HSE06 hybrid DFT predicts that the P_Ge–In_Ge center in diamond-cubic germanium (Fd-3m) (experimental lattice constants, q = 0, C_3v point group) has a P–Ge separation averaged over 3 neighbours of the defect's phosphorus atom (64-site supercell, single-k-point sampling) of 2.387 Å.